Within MS0, AsS2 (space group Pa-3) (remark: doubtful: it includes the strain energy of another functional's geometry) is found to have an energy relative to the C2/m structure of 341.6 meV/atom.

SrHOCl (space group P3m1) was studied in RPA@r2SCAN, where its energy relative to the C2/m structure equals 26.39 meV/atom.

PdSi2 (space group Fm-3m) was studied in RPA@r2SCAN, where its energy relative to the C2/m structure equals 2.68 meV/atom.

Within B3LYP, SiS2 (space group Pa-3) (remark: doubtful: it includes the strain energy of another functional's geometry) is found to have an energy relative to the C2/m structure of 363.9 meV/atom.

CoGe (space group F-43m) was studied in MS-PBEl (remark: doubtful: it includes the strain energy of another functional's geometry), where its energy relative to the C2/m structure equals 836.5 meV/atom.

ScO2 (space group P42/mnm) was studied in RPA@r2SCAN, where its energy relative to the C2/m structure equals 423.8 meV/atom.

hexagonal diamond (C) was studied in SCC-DFTB (tight binding), where its energy relative to the C2/m structure equals -265.0 meV/atom.

Within HSE06+D3(BJ), TiS2 (space group P63/mmc) (remark: doubtful: it includes the strain energy of another functional's geometry) is found to have an energy relative to the C2/m structure of -90.94 meV/atom.

Within PBEsol, GeO2 (space group I41/amd) (remark: doubtful: two programs disagree under PBEsol) is found to have an energy relative to the C2/m structure of -62.19 meV/atom.

AsSb (space group P21/m) was studied in LDA (remark: doubtful: it includes the strain energy of another functional's geometry), where its energy relative to the C2/m structure equals 119.4 meV/atom.

Within HSEsol+SOC, CaCu2Sn2 (space group P4/nmm) (remark: doubtful: it includes the strain energy of another functional's geometry) is found to have an energy relative to the C2/m structure of 37.92 meV/atom.

Within PET-OMAD-S (machine-learned potential), SbSe2 (space group Pa-3) (remark: doubtful: it includes the strain energy of another functional's geometry) is found to have an energy relative to the C2/m structure of 204.8 meV/atom.

KCl2 (space group Fm-3m) was studied in OFR2 (remark: doubtful: it includes the strain energy of another functional's geometry), where its energy relative to the C2/m structure equals 353.3 meV/atom.

Cs3RhF6 (space group Fm-3m) was studied in PBEsol, where its energy relative to the C2/m structure equals 8.15 meV/atom.

Within LDA, YO2 (space group Fm-3m) (remark: doubtful: it includes the strain energy of another functional's geometry) is found to have an energy relative to the C2/m structure of 314.2 meV/atom.

Within r2SCAN, alpha-NaSbS2 (initial space group C2/c) is found to have an energy relative to the C2/m structure of -25.81 meV/atom.